| Crystal | Case | Method | Remark | Result |
|---|---|---|---|---|
| SiH4 adsorbed on Cu(111) | - | rev-vdW-DF2 | - | zero-point energy change on adsorption -0.01 eV; net Bader charge on the adsorbate -0.05 e; work function change on adsorption (one adsorbate per 0.9 nm²) -0.30 eV; highest harmonic wavenumber of the adsorbate 2144 cm-1 |
| adsorbed SiBr2 on Si-terminated C54-TiSi2(111) | - | rev-vdW-DF2 | some starts fell apart, so it may be short-lived | zero-point energy change on adsorption 0.03 eV; net Bader charge on the adsorbate -0.31 e; work function change on adsorption (one adsorbate per 1.36 nm²) 0.21 eV; highest harmonic wavenumber of the adsorbate 406 cm-1 |
| CH3I surface species on an Al3Ta(110) slab with aluminum termination | - | rev-vdW-DF2 | - | zero-point energy change on adsorption 0.01 eV; net Bader charge on the adsorbate -0.04 e; work function change on adsorption (one adsorbate per 1.4 nm²) -0.42 eV; highest harmonic wavenumber of the adsorbate 3108 cm-1 |
| chd adsorbed on Mo/N-terminated β-Mo2N(001) | chd: 1,3-cyclohexadiene | rev-vdW-DF2 | - | zero-point energy change on adsorption -0.04 eV; net Bader charge on the adsorbate -0.88 e; work function change on adsorption (one adsorbate per 1.08 nm²) -0.32 eV; highest harmonic wavenumber of the adsorbate 3033 cm-1 |
| Al(CH2CHCH2)(N(CH3)2)2 adsorbed on Al/Rh-terminated RhAl(110) | - | rev-vdW-DF2 | - | zero-point energy change on adsorption 0.06 eV; net Bader charge on the adsorbate -0.22 e; work function change on adsorption (one adsorbate per 1.77 nm²) -0.88 eV; highest harmonic wavenumber of the adsorbate 3050 cm-1 |
| CH3OH on the mixed aluminum/iridium-terminated IrAl (110) surface | - | rev-vdW-DF2 | - | zero-point energy change on adsorption 0.05 eV; net Bader charge on the adsorbate -0.10 e; work function change on adsorption (one adsorbate per 1.02 nm²) -0.89 eV; highest harmonic wavenumber of the adsorbate 3471 cm-1 |
| H2 on the mixed silicon/titanium-terminated Ti5Si3 (0001) surface | - | rev-vdW-DF2 | the program warned about an electronic state | zero-point energy change on adsorption 0.11 eV; net Bader charge on the adsorbate -0.08 e; work function change on adsorption (one adsorbate per 1.44 nm²) -0.10 eV; highest harmonic wavenumber of the adsorbate 3541 cm-1 |
| PtF6 on the Si-terminated PtSi(011) surface (axes b < a < c) | - | rev-vdW-DF2 | some starts fell apart, so it may be short-lived | zero-point energy change on adsorption 0.01 eV; net Bader charge on the adsorbate -1.89 e; work function change on adsorption (one adsorbate per 1.58 nm²) 1.29 eV; highest harmonic wavenumber of the adsorbate 605 cm-1 |
| atomic I adsorbed on N-terminated ε-TaN(10-11) | - | rev-vdW-DF2 | - | zero-point energy change on adsorption 0.01 eV; net Bader charge on the adsorbate -0.48 e; work function change on adsorption (one adsorbate per 1.12 nm²) 0.07 eV; highest harmonic wavenumber of the adsorbate 119 cm-1 |
| Al(CH3CH(CH2)CH3)2(CH3) adsorbed on Al-terminated Al3Ti(110) | - | rev-vdW-DF2 | some starts fell apart, so it may be short-lived | zero-point energy change on adsorption 0.02 eV; net Bader charge on the adsorbate -0.61 e; work function change on adsorption (one adsorbate per 1.87 nm²) -0.13 eV; highest harmonic wavenumber of the adsorbate 3023 cm-1 |
| SiF2I2 adspecies on the Si termination of tetragonal WSi2(112) | - | rev-vdW-DF2 | - | zero-point energy change on adsorption 0.01 eV; net Bader charge on the adsorbate -0.03 e; work function change on adsorption (one adsorbate per 1.24 nm²) 0.13 eV; highest harmonic wavenumber of the adsorbate 908 cm-1 |
| atomic chlorine adsorbed on ruthenium (0001) | - | rev-vdW-DF2 | - | zero-point energy change on adsorption 0.03 eV; net Bader charge on the adsorbate -0.44 e; work function change on adsorption (one adsorbate per 1.02 nm²) -0.08 eV; highest harmonic wavenumber of the adsorbate 249 cm-1 |
| ZrI4 adsorbed on Si-terminated ZrSi2(021) (axes c < a < b) | - | rev-vdW-DF2 | some starts fell apart, so it may be short-lived | zero-point energy change on adsorption 0.01 eV; net Bader charge on the adsorbate -0.19 e; work function change on adsorption (one adsorbate per 0.92 nm²) 0.23 eV; highest harmonic wavenumber of the adsorbate 206 cm-1 |
| Ru(C6H6)(chd) adsorbed on Al-terminated RuAl(100) | chd: 1,3-cyclohexadiene | rev-vdW-DF2 | - | zero-point energy change on adsorption 0 eV; net Bader charge on the adsorbate -0.13 e; work function change on adsorption (one adsorbate per 1.61 nm²) -0.35 eV; highest harmonic wavenumber of the adsorbate 3112 cm-1 |
| SiBr4 surface species on a Mo3Si(110) slab with silicon termination | - | rev-vdW-DF2 | - | zero-point energy change on adsorption 0.01 eV; net Bader charge on the adsorbate -0.05 e; work function change on adsorption (one adsorbate per 1.35 nm²) -0.47 eV; highest harmonic wavenumber of the adsorbate 464 cm-1 |
| MoF5 adsorbed on Mo(111) | - | rev-vdW-DF2 | some starts fell apart, so it may be short-lived | zero-point energy change on adsorption 0.02 eV; net Bader charge on the adsorbate -1.85 e; work function change on adsorption (one adsorbate per 1.2 nm²) 0.88 eV; highest harmonic wavenumber of the adsorbate 595 cm-1 |
| SiCl3OC(CH3)(CHC(CH3)(O)) adsorbed on Si-terminated MnP-type RhSi(011) (axes b < a < c) | - | rev-vdW-DF2 | a lower, chelated state may have been missed | zero-point energy change on adsorption 0 eV; net Bader charge on the adsorbate -1.38 e; work function change on adsorption (one adsorbate per 1.58 nm²) -0.08 eV; highest harmonic wavenumber of the adsorbate 3080 cm-1 |
| HF adsorbate on Ru/Si-terminated RuSi(110) in the CsCl structure | - | rev-vdW-DF2 | - | zero-point energy change on adsorption 0.02 eV; net Bader charge on the adsorbate -0.08 e; work function change on adsorption (one adsorbate per 0.97 nm²) 0.67 eV; highest harmonic wavenumber of the adsorbate 3608 cm-1 |
| Al(CH2CHCH2)Cl2 on the mixed aluminum/nickel-terminated NiAl (110) surface | - | rev-vdW-DF2 | - | zero-point energy change on adsorption 0.02 eV; net Bader charge on the adsorbate -0.26 e; work function change on adsorption (one adsorbate per 0.94 nm²) -0.22 eV; highest harmonic wavenumber of the adsorbate 3108 cm-1 |
| Ni(111) with adsorbed NiI2 | - | rev-vdW-DF2 | - | zero-point energy change on adsorption 0.02 eV; net Bader charge on the adsorbate -0.19 e; work function change on adsorption (one adsorbate per 0.85 nm²) -0.67 eV; highest harmonic wavenumber of the adsorbate 226 cm-1 |
| Ni(PF3)4 on Ni-terminated δ-Ni2Si(100), axes b < a < c | - | rev-vdW-DF2 | some starts fell apart, so it may be short-lived | zero-point energy change on adsorption 0.01 eV; net Bader charge on the adsorbate -0.12 e; work function change on adsorption (one adsorbate per 1.57 nm²) -0.19 eV; highest harmonic wavenumber of the adsorbate 880 cm-1 |
| Al(CH3CH(CH3)O)(CH3)2 adsorbed on Al-terminated γ-TiAl(110) | - | rev-vdW-DF2 | - | zero-point energy change on adsorption 0.02 eV; net Bader charge on the adsorbate -1.03 e; work function change on adsorption (one adsorbate per 1.37 nm²) -0.42 eV; highest harmonic wavenumber of the adsorbate 3017 cm-1 |
| SiCl2 adsorbed on Si-terminated hexagonal MoSi2(10-11) | - | rev-vdW-DF2 | some starts fell apart, so it may be short-lived | zero-point energy change on adsorption 0.05 eV; net Bader charge on the adsorbate -0.17 e; work function change on adsorption (one adsorbate per 1.07 nm²) 0.25 eV; highest harmonic wavenumber of the adsorbate 502 cm-1 |
| CH3NH2 surface species on a NbSi2(10-12) slab with silicon termination | - | rev-vdW-DF2 | the surface itself rearranges | zero-point energy change on adsorption 0.09 eV; net Bader charge on the adsorbate 0.05 e; work function change on adsorption (one adsorbate per 1.53 nm²) -0.66 eV; highest harmonic wavenumber of the adsorbate 3400 cm-1 |